Hg$_{4}$Cd$_{4}$Se$_{4}$TeS$_{3}$ (Imm2)
functional: DFT (PBE)
average nearest-neighbor distance around S (CN = 4): 2.618 Å

Lu4SO5 (C2)
functional: DFT (r2SCAN)
average nearest-neighbor distance around S (CN = 4): 2.616 Å
average nearest-neighbor distance around O (CN = 4): 2.290 Å

Y$_{4}$S$_{5}$O (P2$_{1}$2$_{1}$2)
functional: DFT (PBEsol)
average nearest-neighbor distance around S (CN = 4): 2.731 Å

Lu$_{4}$S$_{5}$O (C2)
functional: DFT (r2SCAN)
average nearest-neighbor distance around S (CN = 4): 2.682 Å
average nearest-neighbor distance around O (CN = 4): 2.338 Å